DFT results

1. oxygen interstitial defect at the interface formed by Si0.75Ge0.25 on the (001) face of silicon, impurity sheet density 1.69×10¹⁴ cm⁻²: r2SCAN meta-GGA (remark: the alloy is an ordered stand-in; a nearly equal site gives another shift) interfacial segregation energy (Si bulk reference) -0.05 eV, impurity segregation energy (interface minus bulk Si0.75Ge0.25) 0.03 eV, partitioning energy (bulk Si0.75Ge0.25 minus bulk Si) -0.07 eV, shift in band alignment of Si0.75Ge0.25 with respect to silicon 0.07 eV
2. Si2N2O(110) [Cmc2_1] covered by GaP(110) [F-43m]: r²SCAN+rVV10 with HSE06 band edges ΔE_v (GaP relative to Si2N2O) 1.95 eV, ΔE_c (GaP relative to Si2N2O) -2.49 eV
3. Fd-3m TiW(110) [bcc (110)] on F-43m ZnS(110): r²SCAN+rVV10 with HSE06 band edges (remark: this method failed a lab check: a barrier's change between two metals on one substrate) electron injection barrier 0.75 eV, hole injection barrier 2.65 eV
4. In0.5625Al0.4375As/InP on InP(001): HSE06 with spin–orbit coupling ΔE_c (InP relative to In0.5625Al0.4375As) -0.139 eV, ΔE_v (In0.5625Al0.4375As relative to InP) 0.230 eV, calculated energy gap of In0.5625Al0.4375As 1.293 eV, calculated energy gap of InP 1.384 eV